Calculations on Cd₆Se₅Te (space group Pm) with HSE06 yield a calculated largest eigenvalue gap in the neighborhood of the Fermi level of 1.201 eV and a calculated HOMO-LUMO energy gap ΔEHL of 1.201 eV. With HSE06, we obtain for a Si-on-Ga substitution (site 4 of 7) in Ga₇N₃P₄ (space group Cm) (1 in 21) a ΔE_sub of -0.17 eV. With PBEsol, we obtain for GeSi7 (space group R-3m) an average DOS within approximately ±0.4 eV of the Fermi level of 0.460 states/eV per atom. Calculations on CrLaS₃ (space group Pnma) with PBEsol yield a calculated HOMO-LUMO energy gap ΔEHL of 0.000 eV. With r2SCAN, we obtain for In₂CrSe₂S₂ (space group Imma) an average volume per atom of 23.6 Å3/atom. With PBEsol, we obtain for AlZr₆N (space group R3̄) an average volume per atom of 19.3 Å3/atom. With HSEsol, we obtain for a Cl-on-C substitution (2-fold site) in Mg₂C₃ (space group P2₁/c) (1 in 18) a calculated largest eigenvalue gap in the neighborhood of the Fermi level of 1.097 eV, a calculated HOMO-LUMO energy gap ΔEHL of 1.097 eV, a total magnetic moment per cell of 1 μ_B and a largest local spin magnetic moment μ_spin of 0.171 μ_B. Calculations on a neutral P vacancy in Ga₇P₂As₅ (space group I4̄m2) (28-atom cell, from the pure elements) with r2SCAN+D3(BJ)-ATM (remark: doubtful: it includes the strain energy of another functional's geometry) yield a defect formation enthalpy ΔHf of 3.49 eV. Calculations on a neutral K antisite on the In site in InNaK₂As₂ (space group C2/c) (24-atom cell, from the pure elements) with MS1 (remark: doubtful: it includes the strain energy of another functional's geometry) yield a defect formation enthalpy ΔHf of 2.36 eV. Calculations on CdBe2HgTe4 (space group I-42m) with r2SCAN yield a calculated electronic band gap of 1.24 eV. With LDA, we obtain for the (100) surface of AlHfNbO6 (space group P42nm) (9.3 Å film) a calculated smallest valence-to-conduction band gap at the same k-point of 2.667 eV. With r2SCAN, we obtain for the (010) surface of ScInZnSe3 (space group P21/m) (7.7 Å film) a conduction band minimum below the vacuum level of 3.48 eV. With HSE06, we obtain for a (110) slab of PbYb (space group P4/mmm) (10.0 Å film) (remark: doubtful) an average DOS within approximately ±0.2 eV of the Fermi level of 0.519 states/eV per atom. Calculations on BeMg₂Hg₂Se₃Te₂ (space group Cm) with r2SCAN yield an E_f of -0.69 eV per atom. Calculations on the (11-20) surface of HfV3In2C2 (space group P3m1) (4.6 Å film) with HSE06 yield a calculated electronic band gap of 0.00 eV. Calculations on Zn₂Ni₃La (space group Cmcm) with r2SCAN yield a unit cell dimension a of 9.472 Å, a lattice parameter b of 8.117 Å, a unit-cell parameter c of 4.995 Å, a theoretical density of 7.710 g/cm^3, a mean distance to the closest neighbouring atom of 2.512 Å and a shortest interatomic contact of 2.424 Å. Calculations on a neutral Si vacancy in Ca₃SiO₅ (space group P6₃mc) (36-atom cell) with HSE06 yield a calculated largest eigenvalue gap in the neighborhood of the Fermi level of 1.888 eV, a calculated HOMO-LUMO energy gap ΔEHL of 1.561 eV and a largest local spin magnetic moment μ_spin of 0.790 μ_B. With HISS, we obtain for a nanosheet of Bi₂NiF₈ an E_vac − E_VBM of 10.06 eV. Calculations on a (010) slab of Tl₂Ag₂USe₄ (space group C2/m) (4.2 Å film) with r2SCAN yield an E_vac − E_VBM of 5.44 eV. With PBEsol, we obtain for a (100) slab of Bi₂CdBa₂ (space group Cmc2₁) (7.5 Å film) an E_vac − E_VBM of 3.53 eV. With PET-OMat-S (machine-learned potential), we obtain for a Fe-on-Pt substitution (11-fold site) in Pt₂Si (space group P31m) (1 in 18) a ΔE_sub of 0.80 eV. With PBEsol, we obtain for Zn₂AlGa₂RuSc₃ (space group Amm2) an E_f of -0.52 eV per atom. Calculations on a (010) slab of AlLa₂Si (space group Pmc2₁) (18.2 Å film) with PET-OMAD-S (machine-learned potential) yield a surface energy γ of 0.81 J/m². Calculations on Ir substituting for Pt in Pt2CuAl2 (space group P4/mbm) (1 in 12) with r2SCAN+rVV10 yield an average DOS within approximately ±0.4 eV of the Fermi level of 0.225 states/eV per atom.